Simulation summary

CuAl3In2Se8 (P-4)
functional: r2SCAN meta-GGA
E_onset (α = 10 μm⁻¹): 2.829 eV
power reflection coefficient at 589 nm: 23.20 %
refractive index at 589 nm: 2.837
imaginary part of the refractive index at 589 nm: 0.232
refractive index at 193 nm: 2.340
imaginary part of the refractive index at 193 nm: 1.988

SeO2 (Pmc21)
functional: TASK
E_onset (α = 10 μm⁻¹): 5.120 eV
power reflection coefficient at 589 nm: 10.19 %
refractive index at 589 nm: 1.938
imaginary part of the refractive index at 589 nm: 0.000
refractive index at 193 nm: 2.191
imaginary part of the refractive index at 193 nm: 1.054
experiment: SeO2 (P42/mbc): refractive index = 1.76 (at 589 nm)

KRbCu2C4 (P4/mmm)
functional: HSE06 hybrid DFT
E_onset (α = 10 μm⁻¹): 3.276 eV
power reflection coefficient at 589 nm: 10.94 %
refractive index at 589 nm: 1.988
imaginary part of the refractive index at 589 nm: 0.000
refractive index at 193 nm: 1.178
imaginary part of the refractive index at 193 nm: 0.491

ZnAl2O4 (I41/amd), same cell size and shape as ZnV2O4
functional: r2SCAN meta-GGA
E_onset (α = 10 μm⁻¹): 5.148 eV
power reflection coefficient at 589 nm: 8.335 %
refractive index at 589 nm: 1.812
imaginary part of the refractive index at 589 nm: 0.000
refractive index at 193 nm: 1.997
imaginary part of the refractive index at 193 nm: 0.260
experiment: unstrained ZnAl2O4 (spinel, Fd-3m): refractive index = 1.782 (at 589 nm)

InSbSSe2 (P3m1), ε_[11-20] = -1%, uniaxial
functional: M05-2X
E_onset (α = 10 μm⁻¹): 3.661 eV
power reflection coefficient at 589 nm: 27.07 %
refractive index at 589 nm: 3.169
imaginary part of the refractive index at 589 nm: 0.000
refractive index at 193 nm: 2.302
imaginary part of the refractive index at 193 nm: 3.448

Pb2ZrSnO6 (P4/mmm)
functional: DD-r2SCANH
E_onset (α = 10 μm⁻¹): 4.738 eV
power reflection coefficient at 589 nm: 16.18 %
refractive index at 589 nm: 2.346
imaginary part of the refractive index at 589 nm: 0.000
refractive index at 193 nm: 2.477
imaginary part of the refractive index at 193 nm: 1.480

calcite-type GaBO3 (R-3c)
functional: HSE06 hybrid DFT
E_onset (α = 10 μm⁻¹): 8.011 eV
power reflection coefficient at 589 nm: 7.502 %
refractive index at 589 nm: 1.754
imaginary part of the refractive index at 589 nm: 0.000
refractive index at 193 nm: 1.994
imaginary part of the refractive index at 193 nm: 0.034

BaHfSb2O8 (P-3m1)
functional: HSE06 hybrid DFT
E_onset (α = 10 μm⁻¹): 5.244 eV
power reflection coefficient at 589 nm: 7.968 %
refractive index at 589 nm: 1.787
imaginary part of the refractive index at 589 nm: 0.000
refractive index at 193 nm: 2.021
imaginary part of the refractive index at 193 nm: 0.678

AuGa2PSe2 (I-4m2), on the lattice of AgGa2PSe2
functional: r2SCAN meta-GGA
E_onset (α = 10 μm⁻¹): 1.474 eV
power reflection coefficient at 589 nm: 29.46 %
refractive index at 589 nm: 3.243
imaginary part of the refractive index at 589 nm: 0.621
refractive index at 193 nm: 2.284
imaginary part of the refractive index at 193 nm: 2.219

SrVSbO6 (P-1), P-1 order with 67% unlike pairs
functional: r2SCAN0
E_onset (α = 10 μm⁻¹): 4.807 eV
power reflection coefficient at 589 nm: 10.66 %
refractive index at 589 nm: 1.970
imaginary part of the refractive index at 589 nm: 0.000
refractive index at 193 nm: 2.183
imaginary part of the refractive index at 193 nm: 0.673

BaNbSbO6 (P312)
functional: DFT (PBEsol)
E_onset (α = 10 μm⁻¹): 3.706 eV
power reflection coefficient at 589 nm: 13.45 %
refractive index at 589 nm: 2.158
imaginary part of the refractive index at 589 nm: 0.000
refractive index at 193 nm: 1.882
imaginary part of the refractive index at 193 nm: 0.593

InGa6P4Sb3 (Cm)
functional: r2SCAN meta-GGA
E_onset (α = 10 μm⁻¹): 2.006 eV
power reflection coefficient at 589 nm: 38.77 %
refractive index at 589 nm: 4.214
refractive index at 193 nm: 1.114
imaginary part of the refractive index at 193 nm: 2.614

Mg2SiO4 (P-3m1), ε_[1-100] = -0.75%, uniaxial
functional: r2SCAN meta-GGA
E_onset (α = 10 μm⁻¹): 6.874 eV
power reflection coefficient at 589 nm: 5.963 %
refractive index at 589 nm: 1.646
imaginary part of the refractive index at 589 nm: 0.000
refractive index at 193 nm: 1.890
imaginary part of the refractive index at 193 nm: 0.077
experiment: unstrained Mg2SiO4 (olivine): refractive index = 1.651 (at 589 nm, mean index)

MgZnC (P42/mmc)
functional: DFT (PBEsol)
E_onset (α = 10 μm⁻¹): 1.720 eV
power reflection coefficient at 589 nm: 37.61 %
refractive index at 589 nm: 3.969
imaginary part of the refractive index at 589 nm: 0.870
refractive index at 193 nm: 1.753
imaginary part of the refractive index at 193 nm: 2.710

Ti3Si4C7 (R3m), at p = 1.5 GPa
functional: DFT (PBEsol)
E_onset (α = 10 μm⁻¹): 1.248 eV
power reflection coefficient at 589 nm: 37.04 %
refractive index at 589 nm: 3.890
imaginary part of the refractive index at 589 nm: 0.896
refractive index at 193 nm: 2.475
imaginary part of the refractive index at 193 nm: 1.973

Li6PO5F (F-43m)
functional: r2SCAN0
E_onset (α = 10 μm⁻¹): 8.883 eV
power reflection coefficient at 589 nm: 3.559 %
refractive index at 589 nm: 1.465
imaginary part of the refractive index at 589 nm: 0.000
refractive index at 193 nm: 1.562
imaginary part of the refractive index at 193 nm: 0.000

ZnCd3S4 (Pm)
functional: HSE06 hybrid DFT
E_onset (α = 10 μm⁻¹): 4.028 eV
power reflection coefficient at 589 nm: 16.03 %
refractive index at 589 nm: 2.336
imaginary part of the refractive index at 589 nm: 0.001
refractive index at 193 nm: 2.349
imaginary part of the refractive index at 193 nm: 1.315

AgH4WNTe4 (I-4)
functional: TASK
E_onset (α = 10 μm⁻¹): 1.345 eV
power reflection coefficient at 589 nm: 27.26 %
refractive index at 589 nm: 2.749
imaginary part of the refractive index at 589 nm: 1.031
refractive index at 193 nm: 1.881
imaginary part of the refractive index at 193 nm: 0.978

trigonal Se (P3121)
functional: rev-vdW-DF2
remark: doubtful: it relaxed to a cell whose proportions differ from the given one's by over 8%
E_onset (α = 10 μm⁻¹): 1.100 eV
power reflection coefficient at 589 nm: 56.36 %
refractive index at 589 nm: 5.991
imaginary part of the refractive index at 589 nm: 2.457
refractive index at 193 nm: 1.373
imaginary part of the refractive index at 193 nm: 1.264
experiment: refractive index = 2.737 (trigonal, single crystal, at 1150 nm, in the basal plane, 296 K)

HfSn4S4Se6 (P3m1)
functional: HSE06+D3(BJ)
E_onset (α = 10 μm⁻¹): 2.499 eV
power reflection coefficient at 589 nm: 28.99 %
refractive index at 589 nm: 3.329
imaginary part of the refractive index at 589 nm: 0.108
refractive index at 193 nm: 2.628
imaginary part of the refractive index at 193 nm: 2.324

In2GaAlN4 (Amm2), ε_[100] = -0.5%, uniaxial
functional: DFT (PBEsol)
E_onset (α = 10 μm⁻¹): 2.480 eV
power reflection coefficient at 589 nm: 21.39 %
refractive index at 589 nm: 2.660
imaginary part of the refractive index at 589 nm: 0.372
refractive index at 193 nm: 2.309
imaginary part of the refractive index at 193 nm: 1.555

cubic NO2
functional: HSE06+D3(BJ)
E_onset (α = 10 μm⁻¹): 5.492 eV
power reflection coefficient at 589 nm: 8.303 %
refractive index at 589 nm: 1.810
imaginary part of the refractive index at 589 nm: 0.000
refractive index at 193 nm: 2.004
imaginary part of the refractive index at 193 nm: 0.900

SnZn7S7Se (P3m1)
functional: r2SCAN meta-GGA
E_onset (α = 10 μm⁻¹): 2.824 eV
power reflection coefficient at 589 nm: 22.72 %
refractive index at 589 nm: 2.813
imaginary part of the refractive index at 589 nm: 0.144
refractive index at 193 nm: 2.599
imaginary part of the refractive index at 193 nm: 2.006

MgCdZnSe3 (P63mc), at p = 3 GPa
functional: HSE06 hybrid DFT
E_onset (α = 10 μm⁻¹): 3.879 eV
power reflection coefficient at 589 nm: 17.11 %
refractive index at 589 nm: 2.411
imaginary part of the refractive index at 589 nm: 0.001
refractive index at 193 nm: 2.467
imaginary part of the refractive index at 193 nm: 1.543

Zn5HgSe3Te3 (P3m1), at 1 GPa
functional: HSE06 hybrid DFT
E_onset (α = 10 μm⁻¹): 3.243 eV
power reflection coefficient at 589 nm: 23.31 %
refractive index at 589 nm: 2.855
imaginary part of the refractive index at 589 nm: 0.174
refractive index at 193 nm: 2.319
imaginary part of the refractive index at 193 nm: 2.145

Pb3SeTe2 (I4/mmm)
functional: MGGAC
E_onset (α = 10 μm⁻¹): 1.768 eV
power reflection coefficient at 589 nm: 50.87 %
refractive index at 589 nm: 5.642
imaginary part of the refractive index at 589 nm: 1.350
refractive index at 193 nm: 1.365
imaginary part of the refractive index at 193 nm: 1.389

InAlCl6 (C2), ε_[100] = +1.5%, uniaxial
functional: PBEsol+D3(BJ)
E_onset (α = 10 μm⁻¹): 4.150 eV
power reflection coefficient at 589 nm: 11.64 %
refractive index at 589 nm: 2.036
imaginary part of the refractive index at 589 nm: 0.000
refractive index at 193 nm: 2.408
imaginary part of the refractive index at 193 nm: 0.439

RuO4 (C2/c), ε_[100] = -1.5%, uniaxial
functional: rev-vdW-DF2
E_onset (α = 10 μm⁻¹): 2.531 eV
power reflection coefficient at 589 nm: 26.44 %
refractive index at 589 nm: 3.117
imaginary part of the refractive index at 589 nm: 0.000
refractive index at 193 nm: 1.736
imaginary part of the refractive index at 193 nm: 0.817

KNaLiAu3P2 (R3m)
functional: DFT (PBEsol)
E_onset (α = 10 μm⁻¹): 0.821 eV
refractive index at 589 nm: 3.019
refractive index at 193 nm: 1.288
imaginary part of the refractive index at 193 nm: 1.388

Sr3In2O6 (I4/mmm)
functional: DFT (PBEsol)
E_onset (α = 10 μm⁻¹): 3.624 eV
power reflection coefficient at 589 nm: 14.84 %
refractive index at 589 nm: 2.204
imaginary part of the refractive index at 589 nm: 0.296
refractive index at 193 nm: 2.365
imaginary part of the refractive index at 193 nm: 1.016

CaHF (F-43m)
functional: DSH
E_onset (α = 10 μm⁻¹): 8.480 eV
power reflection coefficient at 589 nm: 4.458 %
refractive index at 589 nm: 1.535
imaginary part of the refractive index at 589 nm: 0.000
refractive index at 193 nm: 1.687
imaginary part of the refractive index at 193 nm: 0.000

beta-MoSi2, under uniaxial strain of -1.5% in the [11-20] direction, other dimensions fixed
functional: mTASK
E_onset (α = 10 μm⁻¹): 1.571 eV
power reflection coefficient at 589 nm: 52.25 %
refractive index at 589 nm: 5.798
imaginary part of the refractive index at 589 nm: 1.536
refractive index at 193 nm: 3.166
imaginary part of the refractive index at 193 nm: 3.474
experiment: unstrained MoSi2 (I4/mmm): refractive index = 4.732 (along c)